Simulation summary

- Cd2S3Zn in P3m1, #156: HSE06@PBE computed bandgap energy 2.21 eV
- Mg2SSe in P-4m2, -0.5% uniaxial strain along [110]: PBE0@PBE computed lowest direct bandgap 4.483 eV